Computed values

SCAN gives NbMoAs4 [Cm] (+2.4% uniaxial strain parallel to [010]) a near-Fermi-level density of states (DOS, window half-width ≈ 0.2 eV) of 0.458 states/eV per atom.
PBE predicts that RhCo3 [Pmm2] (-1.5% uniaxial strain parallel to [001]) has an a of 2.613 Å, a b of 4.134 Å, a cell length c of 4.362 Å, a ρ_calc of 9.856 g/cm^3, a mean NN distance of 2.505 Å and a minimum distance from Co to its nearest neighbors of 2.478 Å.
PBE predicts that ordered InP0.5As0.5 [P-4m2] (at p = 1 GPa) has a minimum optical phonon frequency ω_min at the Γ point (imaginary modes negative) of 57.22 cm⁻¹.
PBEsol predicts that AuSbAsCl [R3m] has a near-Fermi-level density of states (DOS, window half-width ≈ 0.2 eV) of 0.653 states/eV per atom and an average vF of 4.904 10⁵ m/s.
PBEsol predicts that NaScF4 [R-3m] has a heat of formation of -3.55 eV per atom.
r2SCAN predicts that ZnIn2Se4 [I-4] (remark: without LO-TO splitting) has a top zone-centre optical mode of 215 cm⁻¹.
MACE-MPA-0 (machine-learned potential) predicts that Hf2TaNbC4 [C2/m] ((001) in-plane biaxial strain of +3%) has an energy relative to the unstrained structure of 42.93 meV/atom and an average in-plane stress (σxx + σyy)/2 (tensile > 0) of 18.15 GPa.
PBEsol gives Sn4S5TeSe2 [Cm] a V/N of 25.0 Å³/atom.